Calculated properties

Q: What does rVV10 give for a free-standing 2D crystal of NaTaBr6 [No. 12] (1-layer-thick film)?
A: The electron affinity is 5.09 eV.

Task: estimate the r²SCAN result for the (001) surface plane of K2SCl6 [No. 12] (11.1 Å thick film).
Answer: electron affinity 4.22 eV

Task: estimate the r2SCAN+rVV10 result for the (010) surface plane of Ge2Si2C [No. 8] (3.6 Å thick film).
Answer: electron affinity 4.22 eV

Task: estimate the r²SCAN result for the (11-20) surface plane of ZnSe [No. 160] (4.0 Å thick film).
Answer: electron affinity 3.04 eV
As measured, ZnSe (F-43m) has an electron affinity of 3.9 eV.

Q: What does HSE12s give for the (11-20) surface plane of KAsSeO6 [No. 149] (9.7 Å thick film)?
A: The electron affinity is 4.17 eV.

Task: estimate the r²SCAN result for the (010) surface plane of monoclinic ScOF (7.7 Å thick film).
Answer: electron affinity 0.83 eV

Q: What does mTASK give for a (10-11)-oriented film of Rb2HfCl6 (thickness ≈ 12 Å, indexed as {111} in the underlying cubic cell, Tl substituted for the outermost Rb)?
A: The electron affinity is 2.30 eV.

Q: What does HSE06+D3(BJ) give for a free-standing 2D crystal of ordered HfS1.2Se0.8 [No. 12] (number of layers: 2)?
A: The electron affinity is 4.88 eV.

Task: estimate the vdW-DF3-opt1 result for the (010) surface plane of ordered Hg0.2Zn0.8S0.4Te0.6 [No. 8] (6.2 Å thick film).
Answer: electron affinity 4.01 eV

Q: What does r²SCAN give for the (100) surface plane of Zn2VO4 [No. 12] (5.1 Å thick film)?
A: The electron affinity is 3.95 eV.

Q: What does vdW-DF-C09 give for the (001) surface plane of ZnVO3 [No. 2] (5.0 Å thick film)?
A: The electron affinity is 4.16 eV.

Task: estimate the r²SCAN result for the (11-20) surface plane of LaAlWO6 [No. 149] (5.1 Å thick film).
Answer: electron affinity 4.30 eV

Task: estimate the mBEEF result for the (010) surface plane of Cs2AgCl7 [No. 139] (15.1 Å thick film).
Answer: electron affinity 6.23 eV

Q: What does r2SCAN+D3(BJ) give for a free-standing 2D crystal of ordered GaSe0.75S0.25 [No. 26] (number of layers: 2) (remark: doubtful)?
A: The electron affinity is 3.83 eV.

Q: What does rVV10 give for a free-standing 2D crystal of ordered InSe0.75S0.25 [No. 6] (number of layers: 2) (remark: doubtful)?
A: The electron affinity is 5.13 eV.

Task: estimate the r²SCAN result for the (110) surface plane of BeCd2O3 [No. 36] (5.0 Å thick film).
Answer: electron affinity 4.07 eV

Q: What does vdW-DF-C09 give for the (10-10) surface plane of Pb2CdSe3 [No. 164] (3.6 Å thick film)?
A: The electron affinity is 3.85 eV.

Task: estimate the r²SCAN result for the (010) surface of Al2Si2O7 [C2/m] (12.2 Å film).
Answer: electron affinity 2.51 eV

Task: estimate the HSE06+D3 result for a free-standing 2D crystal of ordered Hf0.75Ti0.25Se2 [No. 10] (number of layers: 2).
Answer: electron affinity 5.09 eV

Q: What does HISS give for the (100) surface of Ca2CrN3 [P-1] (9.4 Å film)?
A: The electron affinity is 1.22 eV.

Q: What does HSE06+D3 give for a free-standing 2D crystal of ordered InSe0.5S0.5 [No. 31] (number of layers: 2)?
A: The electron affinity is 4.28 eV.

Q: What does r2SCAN+rVV10 give for the (110) surface plane of NaCdAs [No. 216] (18.4 Å thick film)?
A: The electron affinity is 3.43 eV.

Task: estimate the HSE result for Cl_Se in a sheet of TeSe2 (1 out of 24) (remark: doubtful).
Answer: electron affinity 4.72 eV

Task: estimate the vdW-DF result for the (001) surface plane of BaMgO2 [No. 62] (6.0 Å thick film).
Answer: electron affinity 1.66 eV

Task: estimate the GGA-PBEsol result for the (110) surface plane of Sr2Zr3O8 [No. 12] (5.6 Å thick film).
Answer: electron affinity 1.98 eV

Q: What does optPBE-vdW give for the (010) surface plane of ordered In0.25Al0.75As0.25Sb0.75 [No. 8] (8.7 Å thick film)?
A: The electron affinity is 4.15 eV.

Task: estimate the MVS result for the (11-20) surface plane of ordered In0.25Al0.75N [No. 160] (4.8 Å thick film).
Answer: electron affinity 3.60 eV

Q: What does LDA give for the (001) surface plane of Na4SnSe4 [No. 114] (10.9 Å thick film)?
A: The electron affinity is 4.06 eV.

Task: estimate the r²SCAN result for the (100) surface plane of SrCuSF [No. 129] (13.6 Å thick film).
Answer: electron affinity 1.73 eV

Q: What does LDA give for a free-standing 2D crystal of HfW2O8 [No. 164] (number of layers: 2)?
A: The electron affinity is 5.34 eV.

Q: What does HSE give for the (100) surface of Ga5P2As2Sb [C2] (17.9 Å film)?
A: The electron affinity is 3.50 eV.

Q: What does TASK give for the (11-20) surface plane of ordered Ga0.4Al0.6As0.4Sb0.6 [No. 160] (8.4 Å thick film)?
A: The electron affinity is 3.58 eV.